compound, symmetry, system, theory, remark, result
tetragonal ordered Hf0.5Ti0.5O2, I41/a, -, MACE-MPA-0 (machine-learned potential), -, atomic volume 11 Å³/atom
cubic CoNi3Si8 (cobalt nickel silicide), Pm-3m, "neutral silicon vacancy (V(Si)), 24-atom cell, chemical potentials of the pure elements", DFT (LDA), doubtful: it includes the strain energy of another functional's geometry, defect formation energy 2.0 eV
W2ReO9, Cmmm, "neutral O vacancy (site 2 of 4), 24-atom cell", DFT (PBEsol), -, average outward displacement of the defect's nearest neighbors 0.179 Å; largest atomic shift in the host crystal 0.359 Å
monoclinic Ga3AlAs2PSb, Pm, -, GFN1-xTB (tight binding), -, bulk elastic modulus 61 GPa